Calculated properties

HISS gives GaI4Na3 (space group I4/mmm, #139) a theoretical maximum gap around the Fermi energy of 2.934 eV and a theoretical HOMO-LUMO energy gap ΔEHL of 2.934 eV.
GGA-PBEsol gives HgGa2Se2 (space group C2/m) a bulk elastic modulus of 21 GPa.
SevenNet-l3i5 (machine-learned potential) predicts that a (010)-oriented surface of GePd5PtSi2 (space group Amm2, #38) (22.3-Å-thick slab) has a specific surface energy of 1.22 J/m².
GGA-PBEsol gives a (10-10)-oriented surface of In3Ir2Mg3Rh (space group P-62m, #189) (19.9-Å-thick slab) an electronic DOS in a window of about ±0.2 eV centered on the Fermi energy of 0.425 states/eV per atom.
GGA-PBEsol predicts that V_{Ti}^0 in AlRh4TiZn2 (space group P4/mmm, #123) (32 atoms/cell) has an electronic DOS in a window of about ±0.4 eV centered on the Fermi energy of 0.403 states/eV per atom.
HISS gives a (010)-oriented surface of BiCaNa3Sb2Sr2 (space group Amm2, #38) (7.0-Å-thick slab) a valence band maximum below the vacuum level of 3.17 eV.
r²SCAN predicts that Ca_{Au}^0 in Au2CaIn (space group Fm-3m, #225) (32 atoms/cell) has an electronic DOS in a window of about ±0.4 eV centered on the Fermi energy of 0.385 states/eV per atom.
r²SCAN gives RuBr3 (space group P63/mcm) an electronic DOS in a window of about ±0.4 eV centered on the Fermi energy of 0.701 states/eV per atom.
WC predicts that the (110) surface of InSn2Te4 (space group I-42d) (7.4 Å film) (remark: doubtful: it includes the strain energy of another functional's geometry) has a specific surface energy of 0.34 J/m².
r²SCAN predicts that a neutral Al vacancy (next to 6 Al, 2 Co and 6 Ru) in RuCoAl2 (space group Pmm2) (24-atom cell, from the pure elements) has a defect formation enthalpy ΔHf of 4.56 eV.
r²SCAN predicts that Al2InSb3 (space group Cmc21, #36) has a volume per atom of 31.3 Å³/atom.
GGA-PBEsol predicts that Se substituting for P in SnPS3 (space group P21/c) (1 in 8) has a total magnetic moment per cell of 1 μ_B and a maximum site-projected spin moment of 0.284 μ_B.
GGA-PBEsol predicts that a (001)-oriented surface of AgRu5Sc6 (space group Immm, #71) (6.7-Å-thick slab) has an electronic DOS in a window of about ±0.2 eV centered on the Fermi energy of 0.975 states/eV per atom.
r²SCAN predicts that Mo2PtRh (space group P4/mmm, #123) has an electronic DOS in a window of about ±0.4 eV centered on the Fermi energy of 0.684 states/eV per atom.
r²SCAN gives N7Ti3Zr4 (space group P-1, #2) a lattice parameter a of 3.137 Å, a unit-cell parameter b of 7.056 Å and a lattice parameter c of 7.704 Å.
r²SCAN gives InNiY (space group P-62m, #189) a volume per atom of 20.0 Å³/atom.